Task: estimate the PET-OMAD-S (machine-learned potential) result for the (110) surface of Y5Ru4Ga (P4/mmm) (9.6 Å film).
Answer: surface energy σ 1.45 J/m^2

Q: What does PBEsol give for the Br2Po2Th (001) surface (C2/m, No. 12) (20.2-Å-thick slab)?
A: The surface energy σ is 0.08 J/m^2.